Calculated properties

* rutile SnO$_{2}$ (P4$_{2}$/mnm), technetium on the tin site, charge +2, spin 1/2, about D2h symmetry, nucleus: Sn with 6 O at 2.04 to 2.17 Å, 3.76 Å from the atom with the most spin, mean of 4 alike: r2SCAN on HSE06 geometries (remark: the isotropic part lacks core polarization) a$_{iso}$(¹¹⁹Sn) -76.4 MHz, anisotropic ¹¹⁹Sn hyperfine coupling constant b (A∥ = a + 2b) -4.74 MHz
* gaseous Zn(dmae)2, name: bis(2-dimethylaminoethoxo)zinc: binary-encounter-Bethe (BEB) theory on G0W0 levels//ωB97X-D3(BJ) (remark: not checked against measurements) total EI cross section (70 eV) 33.0 Å², total EI cross section (100 eV) 33.1 Å², total EI cross section (200 eV) 27.8 Å², total EI cross section (500 eV) 17.2 Å², total EI cross section (1000 eV) 10.7 Å²
* fluorinated monoclinic HfO2(-111), with 18.3 F per nm², surface Hf atom (bonded to 4 F and 4 O; 2.2 Å below the adsorbate-free surface's top heavy atom) beside intact adsorbed AsH3, coverage 0.76 per nm²: r2SCAN on r2SCAN+rVV10 geometries (remark: the surface is metastable, as it has a lower form; a bond of the surface opens) ground-state Bader charge of Hf 2.73 e, Bader charge on core-ionised Hf, counting the hole's positive charge 2.91 e
* HfZrO4 (Pc), Ga on Hf's site next to W on Hf's site, polar orthorhombic phase, Hf and Zr in alternate (001) planes, charge 0, spin 1/2, about C1 symmetry, nucleus: Hf with 7 O at 2.02 to 2.27 Å, 3.77 Å from the atom with the most spin: DD-PBE0 on HSE06 geometries (remark: hardly checked against measurements for such a metal; the isotropic part lacks core polarization) ¹⁷⁷Hf isotropic hyperfine parameter a$_{iso}$ 3.62 MHz, axial part (A∥ − A$_{iso}$)/2 of the ¹⁷⁷Hf hyperfine tensor 0.36 MHz
* Ge (Fd$\bar{3}$m), ordered alloy with Pb substituting for 1 of 16 Ge atoms, cell formula Ge$_{15}$Pb, SG F$\bar{4}$3m, charge 0, shear plane (111), shear direction [11$\bar{2}$], other σ$_{ij}$ = 0: DFT (PBEsol) true shear stress at a shear strain of 1.4% 0.45 GPa, true shear stress at a shear strain of 3.5% 1.11 GPa, true shear stress at a shear strain of 7% 2.11 GPa, true shear stress at a shear strain of 10.5% 2.87 GPa, true shear stress at a shear strain of 14% 3.42 GPa, true shear stress at a shear strain of 17.5% 3.73 GPa
* NH$_{2}$/NH-terminated β-Si$_{3}$N$_{4}$(0001) (6.0 and 6.0 nm⁻², respectively), reaction N-GaMe2* + NH3 + NH3 → N-GaMe(NH2)* + CH4 + NH3 (co-reactant's ligand exchange; following N-H* + GaMe3 → N-GaMe2* + CH4; the grafted Ga is bonded to one N and one NH2 of the surface), simulation box cross-sectional area: 1.50 nm2: HSE06-D3(BJ)//r2SCAN+rVV10 (remark: not checked against measurements) ΔE$_{coads}$, both molecules before reaction, negative if bound -0.85 eV, overall reaction energy at the most favourable site found (isolated reactants → isolated products) -0.85 eV, E(adsorbed products before desorption) − E(separated reactants) -0.89 eV
* In-Ga-Zn oxide (amorphous, 1:3:2 metal atomic ratio), O atom (bonded to 2 In, 1 Ga and 1 Zn; to 2 In and 1 Ga without the defect; 3.34 Å from the defect) at an O vacancy (charge 0; the missing O was bonded to 1 In and 2 Ga; nearest metals Ga at 1.6 Å, Ga at 1.8 Å, In at 2.5 Å, Ga at 3.0 Å and Zn at 3.2 Å): r2SCAN meta-GGA (remark: not checked against measurements; a learned potential made the glass; with the core hole its sign may differ) initial-state contribution to the O 1s binding energy shift from the average over O atoms in the defect-free film -0.02 eV, initial-state O 1s core-level binding energy shift relative to the same atom in the defect-free structure 0.17 eV
* clean C54 TiSi$_{2}$(001) surface, Cl atom (in CH3AlCl2; bonded to Al, and to Ti of the surface; one of 2 alike) of reacted AlMeCl2 (inserted into a surface bond), adsorbed at a surface density of 0.64 × 10¹⁴ per cm²: r2SCAN on r2SCAN+rVV10 geometries (remark: the thin slab distorts; the surface is metastable, as it has a lower form; other products may be lower) ground-state Bader charge of Cl -0.80 e, Bader charge on core-ionised Cl, counting the hole's positive charge -0.11 e, increase in the adsorbate's Bader electron population with the core hole (an overestimate of the charge transfer) 0.46, initial-state Cl 2p3/2 CLS range over like atoms (max − min) 0.07 eV
* substitutional scandium impurity on a host site 2.3 Å below the stepped (10$\bar{1}$5) face of ruthenium: RPBE on rescaled rev-vdW-DF2 geometries (remark: the same calculation in rev-vdW-DF2 missed its lab check on pure metals) substitutional energy of Sc at the Ru site (μ_Sc and μ_Ru from the pure solids) -0.62 eV, segregation energy relative to the equivalent site 3.9 Å below the surface (negative if this site is favored) -0.18 eV
* hydroxylated α-quartz SiO$_{2}$(0001) with 9.7 geminal Si–OH per nm², band of the Si-O stretch of OH bonded to Si (mixed with the motion of the slab's own bonds; the higher in wavenumber of 2 such; one mode per cell) at the reacting site after the step O-H* + SiMe3(NMe2) → O-SiMe3* + HNMe2, computational cell 1.4 nm² in area: DFT (PBEsol) (remark: such values missed their lab check in r2SCAN+rVV10; the product may have lower forms) band position (harmonic approximation) 1011 cm^-1
* CHCHCCHCCH* + O* → CHCCHCCHC* + OH* on Rh(100): harmonic transition-state theory on rev-vdW-DF2 (remark: this method missed its lab check on barriers) log10 of the forward rate constant in s⁻¹ at 200 °C, per site at unit coverages 0.8, log10 of the forward rate constant in s⁻¹ at 300 °C, per site at unit coverages 2.9, log10 of the forward rate constant in s⁻¹ at 400 °C, per site at unit coverages 4.3, log10 of the reverse reaction rate per site in s⁻¹ at unit coverages and 300 °C 2.9
* rock salt ZnO with Na on 25% of the cation sites and Sc on 25% of the cation sites, stress-free, one quasi-random Zn24Na12Sc12O48 cell: DFT (PBEsol) (remark: not checked against measurements) a-axis length 4.387 Å
* Mg diffusion along the Σ5 (210)[001] symmetric tilt grain boundary in fcc Cu: DFT (PBEsol) (remark: the same calculation in r2SCAN missed its lab check; may depend on the cell's width) activation energy in the easiest direction minus the bulk value -0.49 eV, segregation-corrected activation energy difference, Q$_{gb}$ + E$_{seg}$ − Q$_{bulk}$ (easiest direction) -1.25 eV
* In$_{2}$O$_{3}$ with an amorphous structure, O atom (bonded to 3 In; 3.12 Å from the defect) at interstitial H (charge +1; as a hydroxyl; nearest metals In at 2.5 Å, In at 2.6 Å, In at 2.6 Å, In at 3.0 Å and In at 3.4 Å): r2SCAN meta-GGA (remark: not checked against measurements; a learned potential made the glass; without the cell's charged background, about 0.2 eV higher per unit of positive charge; with the core hole its sign may differ) initial-state contribution to the O 1s binding energy shift from the average over O atoms in the defect-free film -0.59 eV, initial-state O 1s core-level binding energy shift relative to the same atom in the defect-free structure 0.04 eV
* initial complex formed between NiCl$_{2}$ and SiCl$_{2}$ in the gas phase en route to the insertion product Ni(SiCl$_{3}$)Cl, triplet spin state: ωB97M-V//ωB97X-D3(BJ) (remark: not checked against measurements) enthalpy relative to the separated reactants at 298 K -121.2 kJ mol⁻¹
* a shorted capacitor of polar (Pca21) Hf0.5Zr0.5O2 (001) between Zr(0001) electrodes, 8 cation planes thick, ordered alloy, hcp Zr strained to fit the film, abrupt single-domain model, polarization counted from cubic fluorite: LDA on r2SCAN+rVV10 geometries (remark: the same calculation in r2SCAN+rVV10 missed its lab check; the electrode is strained by up to 6.6%; an electrode reconstructed; includes any change in the interface's bonding) n-type SBH difference between polarization states (away from minus toward the electrode) -0.59 eV